{"formula": "Ta", "sg": "Im-3m", "case": "(4 3 -1) surface plane, vicinal to (110), no surface reconstruction", "xc": "LDA on rescaled PBEsol geometries", "remark": "not checked against measurements", "electron work function [eV]": 4.55}
{"formula": "Rh", "sg": "Fm-3m", "case": "free-standing 1.76 nm thick (111) film, 8 atomic layers, 300 K, current along [1-21]", "xc": "r2SCAN meta-GGA", "remark": "not checked against measurements; the relaxation wasn't fully converged; magnetic here, unlike the bulk, perhaps spuriously; its moments are unsure; functionals differ widely on its moments", "conductance per unit width in the ballistic limit [G₀/nm]": 40.1, "ballistic conductance normalised to cross-sectional area [×10¹⁵ S/m²]": 1.77, "ballistic G/A as a fraction of the bulk value": 0.767, "relative conductivity σ/σ_bulk (constant-τ approximation, same τ for both)": 0.638, "ratio of majority-spin to total ballistic conductance [%]": 50}
{"formula": "OH-terminated amorphous SiO2 (4.1 OH nm⁻²)", "case": "bis(ethylbenzene)molybdenum adsorbed on a full inhibitor layer of bis(dimethylamino)dimethylsilane (bound by SiMe2(NMe2)2 + H* → SiC4H12N* + C2H7N; 2.1 per nm²), less one molecule per cell,, A = 1.45 nm², P = 10 Pa", "xc": "transition-state theory on ωB97M-V//r²SCAN+rVV10", "remark": "not checked against measurements; one patch of a glass that a learned potential made; the reference layer relaxed to a lower form; the slab has a lower form; with estimated vibrations", "log10 θ_mol,eq (fractional, non-reactive) at 250 °C": -5.3}
{"formula": "the reaction Sc(CH3NC(CH3)NCH2)Cp2* → ScCp2* + CH3NC(CH3)NCH2* on Al/Sc-terminated Al3Sc(111)", "xc": "harmonic transition-state theory on rev-vdW-DF2", "remark": "this method missed its lab check on barriers; the barrier may be far too high, as the path may not begin at the reactant's lowest pose", "log10 of the forward rate coefficient in s⁻¹ at 200 °C": 6.4, "log10 of the forward rate coefficient in s⁻¹ at 300 °C": 7.2, "log10 of the forward rate coefficient in s⁻¹ at 400 °C": 7.8, "log10 of the reverse rate constant in s⁻¹ at 300 °C, per site at unit coverages": 3.0}
{"formula": "MoO2F2 adsorbed on the Mo(110) surface precovered with 10.7 × 10^14 H atoms/cm²", "case": "supercell area of 1.12 nm²", "xc": "r²SCAN+rVV10//rev-vdW-DF2", "remark": "the same calculation in rev-vdW-DF2 missed its lab check on clean surfaces", "adsorbate binding energy (negative = attractive) [eV]": -4.03}
{"formula": "clean Si(001)-2×1", "case": "reaction SiH2Cl2(g) → SiH2Cl* + Cl* (dissociative adsorption; the two halves go to the two atoms of one dimer) at whichever two nearby dimer atoms give the lowest path (bare Si and bare Si), 2.36 nm² cell", "xc": "r²SCAN+rVV10", "remark": "not checked against measurements", "pre-reaction adsorption energy, negative when bound [eV]": -0.46, "overall reaction energy, from the separated reactants to the product [eV]": -2.32, "best-site reaction energy, separated reactants to product (best of the sites found) [eV]": -2.38}
{"formula": "cyclo[CCHCHCHCH] adsorbed on Si-terminated C54-TiSi2(111)", "xc": "optB88-vdW//rev-vdW-DF2", "remark": "the same calculation in rev-vdW-DF2 missed its lab check; the surface itself rearranges", "formation energy (reference species: CH4(g), H2(g)) [eV]": 5.58}
{"formula": "c-In2O3", "case": "beryllium-on-indium substitution (BeIn), at the In site with 6 O neighbors (average distance 2.19 Å), spin moment 2 μB in the +1 charge state and 1 μB in the 0 charge state", "xc": "r2SCAN meta-GGA", "remark": "the same atoms are lower as another defect; from an extrapolated curve; such values missed their lab check", "E(q = +1, Req of q = 0) − E(q = +1, Req of q = +1) [eV]": 0.56, "Huang–Rhys factor S for relaxation in charge state +1 from the geometry of charge state 0": 17}
{"formula": "gaseous Al(SiMe3)Cl2", "case": "name: dichloro(trimethylsilyl)aluminium", "xc": "ωB97M-V//ωB97X-D3(BJ)", "remark": "not checked against measurements", "vertical ionization energy [eV]": 9.40, "adiabatic ionisation potential (AIP) [eV]": 8.58, "vertical electron affinity [eV]": 0.02, "EA (adiabatic) [eV]": 0.89, "vertical detachment energy of the anion [eV]": 1.80}
{"formula": "the gas-phase ion-pair formation e⁻ + Y(SH)3 → Y(SH)2⁺ + SH⁻ + e⁻", "xc": "B2GP-PLYP-D3(BJ)//ωB97X-D3(BJ)", "remark": "not checked against measurements", "0 K thermochemical limit for the reaction [eV]": 8.06}
{"formula": "amorphous In-Ga-Zn-O (In:Ga:Zn = 3:2:1)", "case": "O atom (bonded to 2 In, 1 Ga and 1 Zn at 2.03 to 2.24 Å), quenched structure 2, no defects", "xc": "LAK on r²SCAN geometries", "remark": "such values missed their lab check; a learned potential made the glass", "oxygen-17 quadrupolar coupling C_Q [MHz]": 2.80}
{"formula": "4H-SiC", "sg": "P63mc", "case": "Er on C's site, on the 2a site with 4 Si neighbours at a mean 1.89 Å", "xc": "DD-RSH-CAM", "d_min(Er–C), q = +5 [Å]": 2.47, "distance of the Er atom from the lattice site, charge +5 [Å]": 1.02, "d_min(Er–C), q = +4 [Å]": 2.46, "distance of the Er atom from the lattice site, charge +4 [Å]": 1.02, "d_min(Er–Si), q = +3 [Å]": 2.35, "distance of the Er atom from the lattice site, charge +3 [Å]": 1.02}
{"formula": "O-deficient Ge-doped monoclinic ZrO2 (P21/c), 6.25% of cations replaced by Ge and 3.12% of O sites vacant without charge compensation", "case": "fully relaxed, single Zr30Ge2O62 SQS", "xc": "DFT (PBEsol)", "remark": "not checked against measurements", "relative energy with respect to the ferroelectric Pca2_1 phase [meV per formula unit]": -35.6}
{"formula": "bond scission of adsorbed CH2NHC that gives CHNHC* and H* on nickel (111)", "xc": "RPBE//rev-vdW-DF2", "forward activation barrier from the adsorbed reactant [eV]": 0.86}
{"formula": "hydroxylated monoclinic HfO2(-111), with 2.3 terminal OH and 2.3 bridging OH per nm²", "case": "band of the O-H stretch of OH bonded to Hf (one mode per cell) at the reacting site before the step OH* + EtSH → SEt* + H2O, 1.3 nm² cell", "xc": "rev-vdW-DF2", "remark": "not checked against measurements", "IR band intensity per simulation cell (electric field along the surface normal) [km/mol]": 12}
{"formula": "the first transition state in the aqueous cleavage of the Ge-F bond of Ge(OH)3-F by water", "case": "3 further explicit waters, in pure water, associative path; at this point: Ge-O forms", "xc": "B3LYP-D4/C-PCM", "length of the Ge–F bond to the leaving group [Å]": 1.769, "abs(ν_imag) [cm-1]": 91, "length of the partially formed Ge-O bond [Å]": 2.819, "attack angle relative to the bond to the leaving group [°]": 170}
{"formula": "bare Ru(0001)", "case": "(1-ethyl-1,4-cyclohexadiene)(ethylbenzene)ruthenium adsorbed on a full inhibitor layer of trimethoxy(propyl)silane (bound by Si(nPr)(OMe)3 → SiC6H15O3* + ½ H2; 1.9 per nm²), 1.57 nm² cell, gas at 10 Pa", "xc": "transition-state theory on rev-vdW-DF2//r²SCAN+rVV10", "remark": "not checked against measurements; with estimated vibrations", "log10 θ_mol,eq (fractional, non-reactive) at 250 °C": -9.0}
{"formula": "electron-induced dipolar dissociation of gaseous AlHI2 into H⁻ and AlI2⁺", "xc": "CCSD(T)//ωB97X-D3(BJ)", "remark": "not checked against measurements", "0 K thermochemical limit for the reaction [eV]": 9.84}
{"formula": "an isolated pair of neutral Ti and Ir atoms", "case": "lowest electronic state found, the interaction energy over the bare nuclei's repulsion", "xc": "scalar-relativistic r²SCAN", "remark": "not checked against measurements; r2SCAN's free Ti atom has a configuration that isn't the lowest in CCSD(T); lacks spin-orbit coupling, which matters here", "φ(r = 1.6 Å)": -6.61e-05, "φ(r = 1.8 Å)": -0.000345}
{"formula": "gaseous CoCl2(py)⁺", "case": "quintet, cation of: dichloro(pyridine)cobalt", "xc": "r²SCAN-D4//ωB97X-D3(BJ)", "remark": "the triplet is spin-contaminated, so the true gap may differ much", "electronic energy of the triplet state with respect to the quintet state [eV]": 1.09}
{"formula": "the gas-phase dissociation 2-C4F8 → CF3CFCCF3 + F", "case": "parent molecule: (E)-octafluoro-2-butene", "xc": "ωB97M-V//ωB97X-D3(BJ)", "remark": "not checked against measurements", "energy required to break the bond at T = 0 K [eV]": 5.12}
{"formula": "bare W(110) surface", "case": "reaction Mo(cht)(CO)3 → C10H7MoO3* + H* (by C-H scission; Mo(cht)(CO)3 = tricarbonyl(cycloheptatriene)molybdenum) at a full inhibitor layer of 3-hexyne (bound by hexyne → C6H9* + ½ H2; 3.4 per nm²), A = 1.48 nm², P = 10 Pa", "xc": "transition-state theory on r²SCAN+rVV10", "remark": "not checked against measurements; from a constrained structure, not a true saddle; the top may be a constrained point on the way into the layer; with estimated vibrations", "log10 of the prefactor of the reaction from the adsorbed state in s⁻¹ at 250 °C": 9.7, "log10(k/s⁻¹) from the adsorbed state at 250 °C": -21.5}
{"formula": "wurtzite AlN with compensating vacancies on 4.17% of the cation sites and compensating vacancies on 4.17% of the N sites", "case": "stress-free, Al46N46 cell, lowest unconstrained path found for polarization reversal in 48 formula units", "xc": "r2SCAN meta-GGA", "remark": "not checked against measurements", "transition-state energy for polarization switching, relative to the initial polar state [meV per formula unit]": 50.1}
{"formula": "Sr in place of Zr at the 180° domain wall on (010) in polar orthorhombic (Pca21) ZrO2", "case": "with the tetragonal pattern kept and the polar layers in register, charge -2, defect at (0, 0, 0) of the non-polar parent's cell, one defect per 54 Å² of wall, wall moving with oxygen staying in its cation tetrahedron", "xc": "r²SCAN+rVV10", "remark": "not checked against measurements", "DW migration barrier, defect-free, same wall area [eV]": 0.096}